First-principles data

CdI2-type PtO2, 2D form, 4-layer stack by r2SCAN -> electron affinity 5.6 eV
hcp Li in P63/mmc, neutral Li vacancy, 48-atom cell by PBE -> density of states within about 0.4 eV of the Fermi level 0.442 states/eV per atom
AlGa (1 0 0) surface in No. 39, slab thickness = 18.3 Å by LDA (VWN) (remark: doubtful) -> density of states within about 0.2 eV of the Fermi level 0.201 states/eV per atom
TiSSe in No. 186 by LDA (remark: doubtful) -> density of states within about 0.2 eV of the Fermi level 0.282 states/eV per atom
Cu3Ni (0 1 0) surface in No. 12, slab thickness = 5.0 Å by PBEsol -> mean distance to the nearest neighbour 2.403 Å, distance between the film's outermost nuclei 3.616 Å, shortest distance between two atoms 2.358 Å
rhombohedral LaGaO3 in R-3c by PBE -> highest zone-centre vibration of the computed cell 664.6 cm⁻¹
InScGa2O6 in R3 by MACE-MPA-0 (machine-learned potential) -> shear modulus (Hill average) 72.64 GPa, Young's modulus (Hill average) 191.6 GPa, elastic constant C11 295.3 GPa, elastic constant C12 144.6 GPa, elastic constant C13 109.4 GPa, elastic constant C33 273.1 GPa
Bi2O2Se (1 0 1) surface in No. 139, slab thickness = 3.7 Å by PBE -> electron affinity 3.4 eV
SbPbAsO6 in No. 149 by MACE-MPA-0 (machine-learned potential) -> energy of formation -1.5 eV per atom
NbTaSb2O10 in No. 1 by PBEsol (remark: doubtful: it includes the strain energy of another functional's geometry) -> energy of mixing from NbSbO5 and TaSbO5 in the Cc structure 0.195 meV/atom
NiAl in No. 123 by r2SCAN (remark: doubtful) -> density of states within about 0.4 eV of the Fermi level 0.409 states/eV per atom
thortveitite-type Y2Si2O7 (1 1 0) surface, slab thickness = 16.1 Å by HSE06@PBE -> theoretical smallest direct gap 5.974 eV